First-principles data

Calculations on Sb3 Se4 [#166] with HSE06+D3(BJ) (remark: doubtful: it includes the strain energy of another functional's geometry) yield a heat of formation of -0.1 eV atom⁻¹.
Calculations on Ba1 S3 Sr2 [#15] with GGA-PBEsol yield a heat of formation of -2.2 eV atom⁻¹.
Calculations on Ba2 Ir1 Zn6 [#164] with r²SCAN yield a heat of formation of -0.2 eV atom⁻¹.
With GGA-PBEsol, we obtain for Co2 Ga1 Y2 [#15] a heat of formation of -0.4 eV atom⁻¹.
Calculations on O2 S2 Sn1 Sr2 [#12] with r²SCAN yield a heat of formation of -2.2 eV atom⁻¹.
With AM05, we obtain for ordered CuFeCoSn$_{0.5}$Ge$_{1.5}$ [#25] (remark: doubtful: it includes the strain energy of another functional's geometry) a heat of formation of -0.2 eV atom⁻¹.
With r²SCAN, we obtain for Ga3AlSb3As [Amm2] a heat of formation of -0.3 eV atom⁻¹.
Calculations on ReB2-type ruthenium diboride [#194] with r²SCAN+rVV10 (remark: doubtful: it includes the strain energy of another functional's geometry) yield a heat of formation of -0.3 eV atom⁻¹.
Calculations on Al1 Bi1 Se1 [#11] with r²SCAN+D3(BJ) yield a heat of formation of -0.5 eV atom⁻¹.
With r²SCAN+D3(BJ), we obtain for a 2D sheet of S4 Sb6 Se2 Te3 [#8] (1 layer) a heat of formation of -0.2 eV atom⁻¹.
With r²SCAN, we obtain for Ta3MoIr8Co4 [Cm] a heat of formation of -0.4 eV atom⁻¹.
With r²SCAN, we obtain for Al1 Cs1 Te2 [#15] a heat of formation of -1.0 eV atom⁻¹.
With LDA, we obtain for MgHgZnTe3 [Cm] (remark: doubtful: it includes the strain energy of another functional's geometry) a heat of formation of -0.4 eV atom⁻¹.
With vdW-DF-C09, we obtain for Ag4 Ge1 Sb3 [#221] (remark: doubtful: it includes the strain energy of another functional's geometry) a heat of formation of 0.3 eV atom⁻¹.
Calculations on Ag1 Mn4 Pd5 [#123] with PET-OMat-S (machine-learned potential) (remark: not the ground state) yield a heat of formation of -0.2 eV atom⁻¹.
Calculations on Hf1 Te6 Ti2 [#163] with r²SCAN+D3(BJ) yield a heat of formation of -0.9 eV atom⁻¹.
With GGA-PBEsol, we obtain for ordered ZnS$_{0.4}$Se$_{0.2}$Te$_{0.4}$ [#8] a heat of formation of -0.6 eV atom⁻¹.
Calculations on S4 Sn1 Zr1 [#15] with PET-OMat-S+D3(BJ) (machine-learned potential) yield a heat of formation of -1.0 eV atom⁻¹.
With GGA-PBEsol, we obtain for Ag1 Pt4 Zn5 [#123] a heat of formation of -0.5 eV atom⁻¹.
Calculations on ordered Sn$_{0.75}$Ge$_{0.25}$SeS [#1] with rev-vdW-DF2 yield a heat of formation of -0.3 eV atom⁻¹.
Calculations on S3 Sc1 Y1 [#63] with r²SCAN yield a heat of formation of -2.3 eV atom⁻¹.
With BEEF-vdW, we obtain for a 2D sheet of Se6 Sn2 Zr1 [#148] (1 layer) (remark: doubtful: it includes the strain energy of another functional's geometry) a heat of formation of -0.5 eV atom⁻¹.
Calculations on Ca1 Cu2 Si1 [#194] with WC (remark: doubtful: it includes the strain energy of another functional's geometry) yield a heat of formation of -0.3 eV atom⁻¹.
With HSE06, we obtain for ScZrGe [P4/nmm] (remark: doubtful: it includes the strain energy of another functional's geometry) a heat of formation of -0.8 eV atom⁻¹.